{"compound": "rubidium dihydrogen orthophosphate (RbH2PO4)", "space_group": "P21, #4", "measured": "RbH2PO4 (I-42d): formation enthalpy = -1562.9 kJ/mol, or -2.0248 eV/atom (298 K)", "method": "r2SCAN meta-GGA", "formation energy per atom [eV atom⁻¹]": -1.95}
{"compound": "RuReO4", "space_group": "C2/m", "method": "r2SCAN meta-GGA", "ρ [g/cc]": 9.14, "energy above the lowest-energy combination of other phases [meV per atom]": 31, "energy of cohesion [eV atom⁻¹]": 5.64, "DOS at the Fermi level [per eV per atom]": 0.31}